Calculated properties

r2SCAN+U+rVV10 run on CsNaCoBr4 (space group P21/m) finished: mean Bader charge (Cs) = 0.86 e, mean Bader charge (Na) = 0.89 e, mean Bader charge (Co) = 1.06 e, mean Bader charge (Br) = -0.70 e
r2SCAN run on Pd6AuIn2 (space group C2/m) finished: mean Bader charge (Pd) = -0.23 e, mean Bader charge (Au) = -0.31 e, mean Bader charge (In) = 0.83 e
r2SCAN run on Ca5MnN5 (space group Pbcm) finished: mean Bader charge (Ca) = 1.43 e, mean Bader charge (Mn) = 1.51 e, mean Bader charge (N) = -1.73 e
r2SCAN run on Cu2Nb8O21 (space group C2/m) finished: mean Bader charge (Cu) = 0.84 e, mean Bader charge (Nb) = 2.87 e, mean Bader charge (O) = -1.17 e
r2SCAN run on LiAgTcCl6 (space group P-31c) finished: mean Bader charge (Li) = 0.91 e, mean Bader charge (Ag) = 0.70 e, mean Bader charge (Tc) = 1.71 e, mean Bader charge (Cl) = -0.55 e
r2SCAN run on La8Co2N (space group C2/m) finished: mean Bader charge (La) = 0.62 e, mean Bader charge (Co) = -1.59 e, mean Bader charge (N) = -1.82 e
r2SCAN run on BaCu2HfS4 (space group I222) finished: mean Bader charge (Ba) = 1.55 e, mean Bader charge (Cu) = 0.39 e, mean Bader charge (Hf) = 2.13 e, mean Bader charge (S) = -1.12 e
r2SCAN+rVV10 run on RbNaZrS3 (space group C2/c) finished: mean Bader charge (Rb) = 0.83 e, mean Bader charge (Na) = 0.86 e, mean Bader charge (Zr) = 2.14 e, mean Bader charge (S) = -1.27 e
r2SCAN run on Y4Mg3Co (space group P4/mmm) finished: mean Bader charge (Y) = 1.08 e, mean Bader charge (Mg) = -0.75 e, mean Bader charge (Co) = -2.06 e
r2SCAN+rVV10 run on FrKPo4 (space group P4/mmm) finished: mean Bader charge (Fr) = 0.75 e, mean Bader charge (K) = 0.79 e, mean Bader charge (Po) = -0.38 e
r2SCAN run on FeAl2B2 (space group P4/mbm) finished: mean Bader charge (Fe) = -0.74 e, mean Bader charge (Al) = 2.27 e, mean Bader charge (B) = -1.90 e
r2SCAN run on HfZrAgAu (space group P4mm) finished: mean Bader charge (Hf) = 0.96 e, mean Bader charge (Zr) = 1.03 e, mean Bader charge (Ag) = -0.64 e, mean Bader charge (Au) = -1.19 e
r2SCAN run on BeCr2Se4 (space group Fd-3m) finished: mean Bader charge (Be) = 1.63 e, mean Bader charge (Cr) = 1.28 e, mean Bader charge (Se) = -1.05 e
r2SCAN run on MgZn2-type ErOs2 finished: mean Bader charge (Er) = 1.59 e, mean Bader charge (Os) = -0.80 e
r2SCAN run on KReF6 (space group R-3m) finished: mean Bader charge (K) = 0.93 e, mean Bader charge (Re) = 2.92 e, mean Bader charge (F) = -0.64 e
r2SCAN run on Ni2In-type EuH2 finished: mean Bader charge (Eu) = 1.38 e, mean Bader charge (H) = -0.69 e